At the DD-r2SCANH level, the point defect P<sub>As</sub><sup>0</sup> in Al<sub>3</sub>PAsSb (C222, No. 21) (periodic cell with 72 atoms) shows a calculated maximum gap around the Fermi energy of 1.792 eV and a calculated ε(lowest unoccupied) − ε(highest occupied) of 1.792 eV.
According to r2SCAN, the point defect Au<sub>Ag</sub> in SnAgLu (P-62m, No. 189) (16.7% Au substitution) has a density of states N(E) averaged over approximately E<sub>F</sub> ± 0.4 eV of 0.158 states/eV per atom.
At the HSE06 level, AuNiBaP(101) surface (P4/nmm, No. 129) (7.3 Å thin film) (remark: doubtful: this k-mesh is coarse for a metal) shows an electron work function of 3.53 eV.
At the PBEsol level, the point defect Vac<sub>Cu</sub><sup>0</sup> (12-fold site) in Cu<sub>5</sub>AgP (P4/mmm, No. 123) (periodic cell with 28 atoms) shows a density of states N(E) averaged over approximately E<sub>F</sub> ± 0.4 eV of 0.370 states/eV per atom.
According to r2SCAN, Ca2Sn2AsP (P4mm) has a density of states N(E) averaged over approximately E<sub>F</sub> ± 0.2 eV of 0.227 states/eV per atom.
At the r2SCAN level, NiHfP (Pnma, No. 62) shows a density of states N(E) averaged over approximately E<sub>F</sub> ± 0.4 eV of 0.467 states/eV per atom.
At the rMGGAC level, Cr<sub>23</sub>C<sub>6</sub> (Fm-3m, No. 225) shows a density of states N(E) averaged over approximately E<sub>F</sub> ± 0.4 eV of 0.792 states/eV per atom.
According to PBEsol, La<sub>4</sub>SbTe<sub>2</sub>S (P2/m, No. 10) has a density of states N(E) averaged over approximately E<sub>F</sub> ± 0.4 eV of 0.524 states/eV per atom.
According to r2SCAN, the (101) surface of V8W (I4/mmm) (11.3 Å film) has a mean nearest-neighbour (NN) spacing of 2.485 angstrom, a film thickness (nucleus to nucleus) of 10.01 angstrom and a shortest nearest-neighbor distance of 2.379 angstrom.
At the r2SCAN level, Zn<sub>5</sub>Hg<sub>2</sub>Te<sub>7</sub> (I-4m2, No. 119) shows a length of lattice vector a of 4.402 angstrom and a lattice constant c of 43.98 angstrom.
According to r2SCAN, the point defect Sb<sub>Si</sub> (site 2 of 3) in ordered Ge<sub>0.125</sub>Si<sub>0.875</sub> (I-42m, No. 121) (1-in-28 replacement) has a length of lattice vector a of 5.502 angstrom, a lattice constant c of 10.95 angstrom, a mean distance between the dopant and its 4 nearest neighbours of 2.567 angstrom and a lattice volume change on a per-atom basis of 1.540 %.
At the PBEsol+SOC level, Sn substituting for Ta in LaTaO4 (Cmc21) (1 in 4) shows a calculated maximum gap around the Fermi energy of 3.033 eV and a calculated ε(lowest unoccupied) − ε(highest occupied) of 0.319 eV.
According to HSE06, the point defect Pt<sub>B</sub><sup>0</sup> in Ni<sub>2</sub>PtB (Cmcm, No. 63) (periodic cell with 24 atoms) has a density of states N(E) averaged over approximately E<sub>F</sub> ± 0.4 eV of 0.470 states/eV per atom.
According to HSE06, Ni<sub>2</sub>FeGeO<sub>6</sub> (R3, No. 146) (remark: doubtful: the cells may differ in a second way, such as a distortion that only some of them made, so their differences needn't come from the stated change) has a density of states N(E) averaged over approximately E<sub>F</sub> ± 0.4 eV of 0.191 states/eV per atom.
At the PBEsol level, the point defect Vac<sub>Ba</sub><sup>0</sup> (8-fold site) in GaBa<sub>3</sub>O<sub>5</sub> (I4/mcm, No. 140) (periodic cell with 36 atoms) shows a density of states N(E) averaged over approximately E<sub>F</sub> ± 0.4 eV of 1.128 states/eV per atom.
At the PBEsol level, La<sub>4</sub>O (Pm-3m, No. 221) shows a ΔH<sub>f</sub> of -1.17 eV atom⁻¹.
At the HSE06 level, the point defect Mg<sub>In</sub> (next to 3 P and 1 Sb) in GaIn<sub>2</sub>P<sub>2</sub>Sb (Cm, No. 8) (1-in-12 replacement) shows a calculated maximum gap around the Fermi energy of 0.456 eV and a calculated ε(lowest unoccupied) − ε(highest occupied) of 0.000 eV.
At the r2SCAN level, Al<sub>3</sub>LaSi (I4mm, No. 107) shows a density of states N(E) averaged over approximately E<sub>F</sub> ± 0.4 eV of 0.423 states/eV per atom.
According to HISS, MgBeZn2Te4 (P3m1) has a calculated min. direct gap of 2.964 eV and a hole effective mass (harmonic mean over directions) of 0.359 m₀.
According to PBEsol, Al<sub>2</sub>CuAu<sub>6</sub>(010) surface (Fmmm, No. 69) (11.2 Å thin film) has a density of states N(E) averaged over approximately E<sub>F</sub> ± 0.2 eV of 0.293 states/eV per atom.
At the r2SCAN+SOC level, Sn5Ge2Si5 (Pm) shows a density of states N(E) averaged over approximately E<sub>F</sub> ± 0.4 eV of 0.088 states/eV per atom.
At the HSE06 level, the (100) surface of Ca4Zn3In (I4/mmm) (5.2 Å film) shows a density of states N(E) averaged over approximately E<sub>F</sub> ± 0.2 eV of 0.444 states/eV per atom.
At the PBEsol level, a neutral Al-on-As antisite in Al3GaSb3As (R3m) (32-atom cell, from the pure elements) shows a defect formation enthalpy ΔH<sub>f</sub> of 2.69 eV.
According to r2SCAN, the point defect La<sub>Ba</sub> in antiperovskite SnBa<sub>3</sub>O (Pm-3m, No. 221) (4.17% La substitution) has a length of lattice vector a of 5.451 angstrom, a mean distance between the dopant and its 2 nearest neighbours of 2.407 angstrom and a lattice volume change on a per-atom basis of -0.903 %.